Calculated properties

Crystal; Space group; System; Theory; Lowest zone-centre optic mode frequency (negative when imaginary) [cm^-1]
w-boron nitride; #186; -; LAK; 492.7
Zr2Ga; #140; constrained to the Zr2Ni lattice; PBEsol; 103.7
Ti3CoSi3Ge; Pm; -; PET-OMat-S (machine-learned potential); 114.9
GeSi7; P-43m; -0.75% biaxial strain in the (001) plane; Tersoff (force field); 200.9
Sc2InGaO6; P-6m2; -; SevenNet-l3i5 (machine-learned potential); -100.4
gahnite (zinc aluminate); -; -; MACE-MPA-0 (machine-learned potential); 179.0
Sn2BiNbO6; #38; -; MACE-MPA-0 (machine-learned potential); 49.55
Ba2PCl; #166; ε = +4.5% along [1-100], all other strain components zero; PET-OMat-S (machine-learned potential); 50.45